Calculated properties

Q: What does r²SCAN give for the (310) surface plane of Ta₅Ga₃ in I4/mcm?
A: The electron work function is 4.19 eV.

Task: estimate the r²SCAN result for the (010) surface of TiTa2C3 in Immm.
Answer: electron work function 3.52 eV

Task: estimate the r²SCAN result for the (100) surface plane of Cr₂GeO₆ in P4₂/mnm.
Answer: electron work function 6.72 eV

Q: What does PBEsol give for the (301) surface of CaPt4Ga2 in P42/mnm?
A: The electron work function is 4.33 eV.

Q: What does r²SCAN give for the (01-12) surface of HfNi6Si4 in R-3m?
A: The electron work function is 4.54 eV.

Q: What does r²SCAN give for the (100) surface plane of CaNi₃Al₂ in Cmmm (no spin)?
A: The electron work function is 3.79 eV.

Task: estimate the r²SCAN result for the (101̄3) surface plane of SrZnGe in P6₃/mmc.
Answer: electron work function 2.96 eV

Task: estimate the r²SCAN result for the (110) surface plane of Ba₂₄Sr₁₁ScO₃₆ in Pmm2.
Answer: electron work function 1.87 eV

Q: What does r²SCAN give for the (101) surface plane of Fe₂Pt₅ in C2/c?
A: The electron work function is 4.85 eV.

Task: estimate the r2SCAN+rVV10 result for the (10-1) surface of Zn3Bi4Sb2 in P-1.
Answer: electron work function 4.02 eV

Task: estimate the r²SCAN result for the (100) surface plane of V₅Si₄ in Pnma.
Answer: electron work function 4.22 eV

Q: What does r²SCAN give for the (001) surface plane of La₂Pd₃Au₄ in Fmmm?
A: The electron work function is 4.28 eV.

Q: What does PBEsol give for the (100) surface of Ca7Ga3N2 in Cmmm?
A: The electron work function is 2.78 eV.

Task: estimate the r²SCAN result for the (111) surface plane of Ni₅Pt in Cmmm.
Answer: electron work function 4.51 eV

Q: What does r²SCAN give for the (0001) surface plane of Nd₅Ge₃C in P6₃/mcm?
A: The electron work function is 2.37 eV.

Task: estimate the r²SCAN result for the (112̄0) surface plane of Ti₃Ni₄Zn in R3̄m (no spin).
Answer: electron work function 4.19 eV